{"compound": "alpha-Al2O3", "system": "Al(i) center, charge -2, spin 1/2, about C3 symmetry, nucleus: Al with 6 O at 2.00 to 2.14 Å, 2.41 Å from the atom with the most spin", "method": "PBEsol on HSE06 geometries", "remark": "the state is in doubt", "²⁷Al nuclear quadrupole coupling constant (NQCC) [MHz]": -11.1, "spin density integrated over the atom's Voronoi cell [electrons]": 0.022}
{"compound": "wurtzite AlN", "space_group": "P63mc, hexagonal", "system": "C(N)-V(N) associate, charge +3, spin 1/2, about Cs symmetry, nucleus: Al with 3 N at 1.88 to 1.89 Å and 1 C at 1.93 Å, 1.93 Å from the atom with the most spin", "method": "HSE06", "²⁷Al nuclear quadrupole coupling constant (NQCC) [MHz]": -3.77, "EFG asymmetry (V_xx − V_yy)/V_zz": 0.12, "spin density integrated over the atom's Voronoi cell [electrons]": 0.003, "s-projected spin magnetization within the atom's PAW sphere [electrons]": -0.003, "net p-electron spin within the atom's projector augmented-wave sphere [electrons]": -0.004, "d-orbital spin population in the atom's PAW sphere [electrons]": 0.004}